Formula & Case & Functional & Remark & Result \\
\hline
H2O/hydroxylated α-Al2O3(0001), bridging OH density 15.3 nm⁻² & coverage 0.73 per nm², intact & HSE06-D3//r2SCAN+rVV10 & not checked against measurements & adsorption energy (negative if bound) -0.68 eV \\
dissociation of adsorbed MoCl2 into MoCl* and Cl* on Si-terminated Mo3Si(110) & - & optB88-vdW//rev-vdW-DF2 & this method puts whole depositions too far uphill & energy of reaction with all species adsorbed separately 0.21 eV \\
cluster of 2 Mo atoms on Ru(0001) precovered with 0.25 ML of O at hcp sites in a (2×2) pattern & lowest form found, unreacted with the surface & r2SCAN+rVV10 & this method missed its lab check; rests on an intact structure that is metastable against reacting with the surface; the slab's magnetism may be an artefact & binding energy per atom relative to isolated adatoms (positive = bound) 0.45 eV; E_(N−1) + E1 − EN (adsorbed clusters and isolated adatom) 0.90 eV; energy per atom above the bulk-metal reference 1.83 eV; binding energy per atom relative to free atoms (positive = bound) 4.15 eV \\
reaction of H2O with SiF(OH)(OSiH3)2 in water to give SiH3(OH) and SiF(OH)2(OSiH3) & undissociated molecules at 1 mol/L in pure water, no explicit solvent & PBE0-D3(BJ)/SMD//B3LYP-D4 & checked against only a few measurements & Gibbs free energy change for the reaction at 25 °C 5.2 kJ/mol \\